H4NI (P4/nmm)
functional: DD-r2SCANH
calculated E<sub>g</sub>: 6.2 eV

SrScZn2Ga2 (P-3m1)
functional: HSE06
calculated E<sub>g</sub>: 0.0 eV

sodium hexafluorotantalate (NaTaF<sub>6</sub>) (Fm-3m, No. 225)
functional: PBEsol+D3(BJ)-ATM
calculated E<sub>g</sub>: 6.6 eV

Na3H2F (Immm), at 1.5 GPa
functional: HSE06
calculated E<sub>g</sub>: 5.0 eV

ScInPbCl<sub>6</sub> (P312, No. 149)
functional: r2SCANh
calculated E<sub>g</sub>: 3.9 eV

ordered Bi<sub>2</sub>Te<sub>0.5</sub>Se<sub>2.5</sub> (Cm, No. 8)
functional: rVV10
remark: doubtful: the gap is so narrow that the bands may be crossed or inverted
calculated E<sub>g</sub>: 0.1 eV

In<sub>3</sub>AlN<sub>3</sub>P (P3m1, No. 156)
functional: SOGGA
calculated E<sub>g</sub>: 0.0 eV

AuAlS<sub>2</sub> (I-42d, No. 122)
functional: PBEsol+D3(BJ)+SOC
calculated E<sub>g</sub>: 0.6 eV

VPbO<sub>2</sub> (R-3m, No. 166), +3% strain along the [1-100] axis, no transverse cell relaxation
functional: MS-B86bl
calculated E<sub>g</sub>: 0.0 eV

wurtzite CdS (P63mc), +1% uniaxial strain along [1-100]
functional: rSCAN
calculated E<sub>g</sub>: 1.6 eV
lab value: unstrained CdS (wurtzite, P63mc): band gap 2.42 eV (at Γ)

BaAl (I4/mmm, No. 139)
functional: PBEsol
calculated E<sub>g</sub>: 0.0 eV

Ta2MoCN2 (Ama2)
functional: HISS+SOC
calculated E<sub>g</sub>: 0.0 eV

zincblende magnesium telluride, +2.4% strain along the [110] axis, no transverse cell relaxation
functional: HSE06
calculated E<sub>g</sub>: 3.1 eV
lab value: unstrained MgTe (zincblende, F-43m): band gap 3.4 eV (direct, low temperature)

CaN2Cl2 (C2/m)
functional: DD-r2SCANH
calculated E<sub>g</sub>: 10.1 eV

CsZnAs (C2/m, No. 12)
functional: HSE06
calculated E<sub>g</sub>: 1.7 eV

magnesium selenide (MgSe) (R3m, No. 160)
functional: DD-RSH-CAM
calculated E<sub>g</sub>: 4.3 eV
lab value: MgSe (zinc blende, F-43m): band gap 4.05 eV (300 K)